PET-OMat-S (machine-learned potential) gives monoclinic Sr4CaSe3S2 [Cm] (remark: without LO-TO splitting) a highest-frequency Γ mode without LO–TO splitting of 219 cm⁻¹.

MACE-MPA-0 (machine-learned potential) gives MgCd2Te3 [Cmc21] (remark: without LO-TO splitting) a highest-frequency Γ mode without LO–TO splitting of 227 cm⁻¹.